When hexagonal AsBeCs in P63/mmc is calculated with PET-MAD-S 1.6 (machine-learned potential), the wavenumber of the lowest-lying optical phonon at the Brillouin zone centre (negative if imaginary) is 43.75 cm⁻¹.